Simulation summary

Calculations on hexagonal WN (#194) with BLYP yield a calculated band gap Eg of 0.00 eV.
Calculations on MgCdSeS (Pc) (2 + 2 superlattice) with DFT (PBEsol) yield a calculated band gap Eg of 1.61 eV.
Calculations on monoclinic KTlPb2I6 (#12) ((2,2) superlattice) with HSE06@PBE yield a calculated band gap Eg of 2.84 eV.
Calculations on tetragonal ordered MgSe0.5S0.5 (#129) ((4,4) superlattice) with DFT (PBE) yield a calculated band gap Eg of 2.11 eV.
With DFT (PBEsol), we obtain for hexagonal LaThAg4 (#191) ((2,2) superlattice) a calculated band gap Eg of 0.00 eV.
Calculations on a two-dimensional structure of InS with HSE03 yield a calculated band gap Eg of 2.62 eV.
Calculations on BaSrTi2O6 (P4mm) (1 + 1 superlattice) with GW (G₀W₀@PBE) (remark: doubtful: the step to a band edge, which was taken from another method's bands, may not hold here) yield a calculated band gap Eg of 3.35 eV. Experimentally, Ba0.5Sr0.5TiO3 (alloy, Pm-3m) has an optical gap of 3.2 eV (film, spin-coated at 8000 rpm on Si, annealed at 850 C, Tauc plot from reflectance).
With HSE06@PBE, we obtain for a two-dimensional structure of WS2 (2L, parallel orientation, S eclipsing S) a calculated band gap Eg of 2.21 eV.
With hybrid DFT (HSE06), we obtain for RbCl (Pm-3m) a calculated band gap Eg of 6.09 eV. In experiments on RbCl (NaCl type, Fm-3m), the band gap is 8.2 eV.
With HSE03, we obtain for a two-dimensional structure of PbI2 (untwisted bilayer, I over a subsurface I site of the other layer) a calculated band gap Eg of 2.98 eV.
With GW (G₀W₀@PBE), we obtain for tetragonal SrZnNF (#129) a calculated band gap Eg of 1.94 eV.
Calculations on a two-dimensional structure of Hf2N2IBr (180°-twisted bilayer, I-on-Hf stacking) with PBE+D3(BJ) yield a calculated band gap Eg of 0.60 eV.
Calculations on Cd4S3Se (Amm2) with hybrid DFT (HSE06) yield a calculated band gap Eg of 1.47 eV.
Calculations on a sheet of PtO2 (two layers, turned 180°, O over O) with HSE06@PBE yield a calculated band gap Eg of 3.05 eV.
With hybrid DFT (HSE06), we obtain for a two-dimensional structure of GeSb2Se4 a calculated band gap Eg of 0.41 eV.
With DFT (PBEsol), we obtain for orthorhombic InGa2N2Sb (#44) a calculated band gap Eg of 0.00 eV.